| formula | symmetry | case | theory | mean distance to the closest neighbouring atom [angstrom] | film thickness measured between the outermost atomic centers [angstrom] | minimum interatomic distance [angstrom] |
|---|---|---|---|---|---|---|
| InMgZn | No. 187 | (11-20) face, 6.9 Å thick film | r2SCAN meta-GGA | 2.845 | 5.087 | 2.738 |
| MoNb5Ti2 | No. 139 | (100) face, 11.4 Å thick film | r2SCAN meta-GGA | 2.726 | 9.173 | 2.668 |